DFT results

We ran RPBE+D3 on a nanosheet of As2Se3 (space group C2/m) (layer count 1) and found that its ionization energy is 5.04 eV.

When a neutral C interstitial in SnPtTe4 (space group P2/m) (24-atom cell) is calculated with GGA-PBEsol, the largest displacement magnitude among host-lattice atoms is 1.118 Å.

When KPb3 (space group Pm-3m) is calculated with GGA-PBEsol, the mean atomic volume is 30.7 Å3/atom.

When ordered In1.5Al0.5O3 (space group R3) is calculated with LDA, the formation energy is -2.25 eV/atom.

When ordered NbAs0.25P0.75 (space group Cm) (biaxially strained by +1% in the (001) plane (tetragonal {101})) is calculated with LDA, the lattice parameter a is 11.90 Å, the unit-cell parameter b is 3.350 Å and the c is 6.643 Å.

We ran SevenNet-0 (machine-learned potential) on a (010)-oriented VFeB2 surface (space group Amm2) (6.0 Å thick film) and found that its surface formation energy is 2.96 J/m2.

We ran WC on a (11-20)-oriented NbVN2 surface (space group P3m1) (6.2 Å thick film) (remark: doubtful) and found that its average DOS within approximately ±0.2 eV of the Fermi level is 0.402 states/eV per atom.

We ran GGA-PBE on CdPbSe2 (space group P4/mmm) and found that its K_0 is 51 GPa.

When MgO (Fm-3m) is measured, the electron affinity is 0.85 eV. When a (110)-oriented rock-salt MgO surface (4.5 Å thick film) is calculated with LDA, the E_vac − E_CBM is 3.09 eV.

When neutral antisite cadmium on the zinc sublattice (Cd_{Zn}) (site 3 of 3) in ordered Cd0.5Zn0.5O (space group P3m1) (relative to the pure elements, supercell of 36 atoms) is calculated with GGA-PBEsol, the formation enthalpy is 0.77 eV.

We ran LDA on a nanosheet of Bi2PCl2I (space group Pmn2_1) (layer count 1) and found that its energy of cleavage is 0.26 J/m2.

We ran GGA-PBE on a (001)-oriented ordered Sc0.5Al0.5N surface (space group I4_1/amd) (6.3 Å thick film) and found that its ionization energy is 3.67 eV.